## CH2CHCC(a) → CHCHCC(a) + H(a) on the Mo(321) facet
optB88-vdW//rev-vdW-DF2 results
remark: not checked against measurements
energy of reaction with all species adsorbed separately: -0.36 eV

## clean (0001) surface of ruthenium, reaction [C4H7O]* + HfCp(NMe2)3 → NMe2* + [C4H7O]Hf(C5H5)(NMe2)2* (HfCp(NMe2)3 = (cyclopentadienyl)tris(dimethylamido)hafnium) at a full inhibitor layer of butanal (bound by butanal → C4H7O* + ½ H2; 3.8 per nm²), lateral cell area: 1.57 nm²
optB88-vdW//r2SCAN+rVV10 results
remark: not checked against measurements; a product has no bond to the surface, and might desorb
reaction energy with the products still adsorbed, referenced to the separated reactants: -0.82 eV

## the reaction CH2CHCH2* + O* → CH2CHCH* + OH* on Ir(211)
RPBE//rev-vdW-DF2 results
remark: not checked against measurements
energy of reaction with all species adsorbed separately: 0.33 eV

## reaction cyclo[CCHCHCHCHCH]* → cyclo[CCCHCHCHCH]* + H* on Al-terminated Al3Ti(110)
RPBE//rev-vdW-DF2 results
remark: not checked against measurements
energy of reaction with all species adsorbed separately: 0.74 eV

## amorphous SiO2 with 1.4 free OH per nm², etch step (*O)3Si(OH) + HCl(g) → (*O)3SiCl + H2O(g) (HCl replacing OH), at the Si that starts bonded to O at 1.62, O at 1.64, O at 1.64 and O at 1.66 Å, whose 1.62 Å bond breaks, 1.45 nm² cell
RPBE//r2SCAN+rVV10 results
remark: not checked against measurements; one patch of a glass that a learned potential made; one site of one small amorphous model; other bonds change too; the surface is metastable, as it has a lower form
overall reaction energy (isolated reactants to isolated products): 0.10 eV
reaction energy before product desorption (relative to isolated reactants): 0.14 eV
desorption energy of the gas-phase product: -0.04 eV

## clean (110) surface of tungsten, reaction HfCp(NMe2)3 → C11H22HfN3* + H* (by C-H scission; HfCp(NMe2)3 = (cyclopentadienyl)tris(dimethylamido)hafnium) at a full inhibitor layer of CF3COOH (bound by CF3COOH → C2OF3* + O* + ½ H2; 3.4 per nm²), lateral cell area: 1.48 nm²
rev-vdW-DF2//r2SCAN+rVV10 results
remark: not checked against measurements; a product has no bond to the surface, and might desorb
reaction energy with the products still adsorbed, referenced to the separated reactants: -1.73 eV

## the reaction Hacac* → acac* + H* on Al-terminated θ-CuAl2(001), Hacac: acetylacetone (enol), acac: acetylacetonate
RPBE//rev-vdW-DF2 results
remark: not checked against measurements; the surface itself rearranges
energy of reaction with all species adsorbed separately: -0.72 eV

## cyclo[CH(SiCl3)CHCHCHCH]* → Cp(ads) + SiCl3* on the Si-terminated (111) surface of CoSi2
rev-vdW-DF2 results
remark: not checked against measurements
energy of reaction with all species adsorbed separately: -0.75 eV

## EtCp(ads) + O(ads) → cyclo[C(CHCH3)CHCHCHCH](ads) + OH(ads) on Rh(211)
r2SCAN+rVV10//rev-vdW-DF2 results
remark: not checked against measurements; the slab's lower magnetic state isn't used
energy of reaction with all species adsorbed separately: -0.61 eV